First-principles data

compound  symmetry  functional  net magnetization [μB per atom]
C3 N6 Sc2  C2/m  GGA-PBE  0.00